KHgSb (P6₃/mmc) | r2SCAN+SOC (remark: The undoped crystal's own electrons and holes change the coefficient by 10 μV/K or more up to 10¹⁹ per cm³ at 300 K, up to 10²⁰ at 600 K and up to 10²⁰ at 900 K, and the second set's often at heavier doping and lower temperature too. Those values, of which some even have their sign reversed, hang on the gap, and on giving electrons and holes the same relaxation time. r2SCAN usually makes a gap too narrow. HSE06 gives these bands a gap of 0.29 eV) | intrinsic electron or hole concentration at 300 K: 5.6e+17 per cm³ | intrinsic electron or hole concentration at 600 K: 6.8e+18 per cm³ | intrinsic electron or hole concentration at 900 K: 2e+19 per cm³
strontium hydride (P6₃/mmc) | r2SCAN+SOC | intrinsic electron or hole concentration at 900 K: 8.1e+14 per cm³
Sr₄BiAsO (I4mm) | r2SCAN+SOC | intrinsic electron or hole concentration at 600 K: 1e+15 per cm³ | intrinsic electron or hole concentration at 900 K: 6.2e+16 per cm³
antiperovskite Sr₃PN (Pm-3m) | HSE06+SOC | intrinsic electron or hole concentration at 600 K: 1.7e+14 per cm³ | intrinsic electron or hole concentration at 900 K: 2.3e+16 per cm³
WMoS4 (Cmm2) | r2SCAN+SOC (remark: The undoped crystal's own electrons and holes change the coefficient by 10 μV/K or more up to 10¹⁸ per cm³ at 900 K, and the second set's often at heavier doping and lower temperature too. Those values hang on the gap, and on giving electrons and holes the same relaxation time. r2SCAN usually makes a gap too narrow. HSE06 gives these bands a gap of 1.49 eV) | intrinsic electron or hole concentration at 600 K: 3.1e+15 per cm³ | intrinsic electron or hole concentration at 900 K: 2e+17 per cm³
Ti₃Ni₄Sb₄ (I-42m) | HSE06+SOC | intrinsic electron or hole concentration at 600 K: 7.3e+16 per cm³ | intrinsic electron or hole concentration at 900 K: 2.1e+18 per cm³
Sn2Te5 (C2/m) | r2SCAN+SOC (remark: The undoped crystal's own electrons and holes change the coefficient by 10 μV/K or more up to 10¹⁸ per cm³ at 300 K, up to 10¹⁹ at 600 K and up to 10¹⁹ at 900 K, and the second set's often at heavier doping and lower temperature too. Those values hang on the gap, and on giving electrons and holes the same relaxation time. r2SCAN usually makes a gap too narrow. HSE06 gives these bands a gap of 0.32 eV) | intrinsic electron or hole concentration at 300 K: 2.1e+17 per cm³ | intrinsic electron or hole concentration at 600 K: 2.3e+18 per cm³ | intrinsic electron or hole concentration at 900 K: 9.6e+18 per cm³
MoAl₃ (C2/m) | r2SCAN+SOC (remark: The undoped crystal's own electrons and holes change the coefficient by 10 μV/K or more up to 10²⁰ per cm³ at 300 K, up to 10²¹ at 600 K and up to 10²¹ at 900 K, and the second set's often at heavier doping and lower temperature too. Those values, of which some even have their sign reversed, hang on the overlap, and on giving electrons and holes the same relaxation time. HSE06 gives these bands a gap of 0.09 eV) | intrinsic electron or hole concentration at 300 K: 2.6e+19 per cm³ | intrinsic electron or hole concentration at 600 K: 6.8e+19 per cm³ | intrinsic electron or hole concentration at 900 K: 1.4e+20 per cm³
Ba4TeSe3 (Pmmm) | r2SCAN+SOC | intrinsic electron or hole concentration at 900 K: 4.8e+14 per cm³
digallium pentatelluride (I4/m) | r2SCAN+SOC (remark: The undoped crystal's own electrons and holes change the coefficient by 10 μV/K or more up to 10¹⁸ per cm³ at 900 K, and the second set's often at heavier doping and lower temperature too. Those values hang on the gap, and on giving electrons and holes the same relaxation time. r2SCAN usually makes a gap too narrow. HSE06 gives these bands a gap of 1.44 eV) | intrinsic electron or hole concentration at 600 K: 2.1e+15 per cm³ | intrinsic electron or hole concentration at 900 K: 1.8e+17 per cm³
silver nitrite (Imm2) | r2SCAN+SOC (remark: The undoped crystal's own electrons and holes change the coefficient by 10 μV/K or more up to 10¹⁸ per cm³ at 900 K, and the second set's often at heavier doping and lower temperature too. Those values hang on the gap, and on giving electrons and holes the same relaxation time. r2SCAN usually makes a gap too narrow. HSE06 gives these bands a gap of 2.65 eV) | intrinsic electron or hole concentration at 900 K: 1.5e+17 per cm³
In8As7P (F-43m) | r2SCAN+SOC (remark: The undoped crystal's own electrons and holes change the coefficient by 10 μV/K or more up to 10¹⁸ per cm³ at 300 K, up to 10¹⁹ at 600 K and up to 10¹⁹ at 900 K, and the second set's often at heavier doping and lower temperature too. Those values, of which some even have their sign reversed, hang on the gap, and on giving electrons and holes the same relaxation time. r2SCAN usually makes a gap too narrow. HSE06 gives these bands a gap of 0.47 eV) | intrinsic electron or hole concentration at 300 K: 4.2e+16 per cm³ | intrinsic electron or hole concentration at 600 K: 6.1e+17 per cm³ | intrinsic electron or hole concentration at 900 K: 2.2e+18 per cm³
Cu2S (P43212) | r2SCAN+SOC (remark: The undoped crystal's own electrons and holes change the coefficient by 10 μV/K or more up to 10¹⁹ per cm³ at 900 K, and the second set's often at heavier doping and lower temperature too. Those values, of which some even have their sign reversed, hang on the gap, and on giving electrons and holes the same relaxation time. r2SCAN usually makes a gap too narrow. HSE06 gives these bands a gap of 1.73 eV) | intrinsic electron or hole concentration at 600 K: 1.9e+16 per cm³ | intrinsic electron or hole concentration at 900 K: 6.5e+17 per cm³
ZnInGaTe4 (I-4) | r2SCAN+SOC | intrinsic electron or hole concentration at 600 K: 2.4e+14 per cm³ | intrinsic electron or hole concentration at 900 K: 3.2e+16 per cm³
RbMo3Se3 (P63/m) | r2SCAN+SOC (remark: The undoped crystal's own electrons and holes change the coefficient by 10 μV/K or more up to 10²⁰ per cm³ at 300 K, up to 10²⁰ at 600 K and up to 10²⁰ at 900 K, and the second set's often at heavier doping and lower temperature too. Those values, of which some even have their sign reversed, hang on the gap, and on giving electrons and holes the same relaxation time. r2SCAN can close a real gap. HSE06 gives these bands no gap) | intrinsic electron or hole concentration at 300 K: 3.8e+19 per cm³ | intrinsic electron or hole concentration at 600 K: 6.4e+19 per cm³ | intrinsic electron or hole concentration at 900 K: 1.1e+20 per cm³
In4Se3 (Pnnm) | r2SCAN+SOC (remark: The undoped crystal's own electrons and holes change the coefficient by 10 μV/K or more up to 10¹⁸ per cm³ at 600 K and up to 10¹⁹ at 900 K, and the second set's often at heavier doping and lower temperature too. Those values, of which some even have their sign reversed, hang on the gap, and on giving electrons and holes the same relaxation time. r2SCAN usually makes a gap too narrow. HSE06 gives these bands a gap of 0.59 eV) | intrinsic electron or hole concentration at 300 K: 1.4e+15 per cm³ | intrinsic electron or hole concentration at 600 K: 2.3e+17 per cm³ | intrinsic electron or hole concentration at 900 K: 1.9e+18 per cm³